| Compound | Space group | Functional | Remark | Result |
|---|---|---|---|---|
| Ba₂VO₄ | P2₁/c | r2SCAN+U | - | mean local plus induced spin moment per V atom 1 Bohr magnetons |
| YbCo₆Ge₆ | P6/mmm | r²SCAN | With all its spins parallel, the crystal lies 7.1 meV per spin above this order in r2SCAN, which is far less than in the model. So its spins don't follow the model, and none of these values can be relied on | mean local plus induced spin moment per Co atom 0.90 Bohr magnetons |